Simulation summary

According to r2SCAN+rVV10, the reaction O-H* + Mo(NtBu)2(NMe2)2 → O-Mo(NtBu)2(NMe2)* + HNMe2 (Mo(NtBu)2(NMe2)2 = bis(tert-butylimido)bis(dimethylamido)molybdenum) at a full inhibitor layer of acetic acid (bound by AcOH + OH* → C2H3O2* + H2O; 3.4 per nm²) on non-crystalline SiO2 with 4.1 surface OH groups per square nanometer (simulation cell cross-section 1.45 nm²) (remark: not checked against measurements; an unconfirmed saddle; one patch of a glass that a learned potential made; the slab has a lower form) has a transition-state energy relative to the separated reactants of -0.28 eV and an activation barrier from the adsorbed state of 0.60 eV.